Simulation summary

rock-salt potassium fluoride, -1% [001] uniaxial strain; revPBE+D3(BJ); theoretical electronic band gap: 6.4 eV [measured: unstrained KF (NaCl structure, Fm-3m): band gap = 10.72 eV]
silicon dioxide (SiO2) (#180), +0.75% [1-100] uniaxial strain; HSE06; theoretical electronic band gap: 7.5 eV [measured: unstrained SiO2 (phase not stated): band gap = 9.0 eV (300 K)]
BAlN2 (#115); HSE03; theoretical electronic band gap: 4.1 eV
ThAu (Cmcm); LDA; theoretical electronic band gap: 0.0 eV
NiGe (Pnma), on the lattice of PdGe; r2SCAN; theoretical electronic band gap: 0.0 eV
K2SrH2Br2 (P4/mmm); HSE06@PBE; theoretical electronic band gap: 4.0 eV
GeSi3O8 (Immm), +4.5% shear strain between [010] and [100]; PBE; theoretical electronic band gap: 3.8 eV
Ba2CoS2Br2 (I4/mmm), no spin; r2SCAN; theoretical electronic band gap: 0.0 eV
InGa2AlO6 (R3); PBEsol; theoretical electronic band gap: 2.3 eV
SiC7 (#215); HSE06; theoretical electronic band gap: 3.7 eV
HfGeSi4N8 (#82), +1.5% [001] uniaxial strain; HSE06@PBE; theoretical electronic band gap: 3.9 eV
gallium(III) nitride (GaN), in the unit cell of AlN; PBEsol; theoretical electronic band gap: 2.6 eV [measured: unstrained GaN (2H, P63mc): band gap = 3.39 eV (direct)]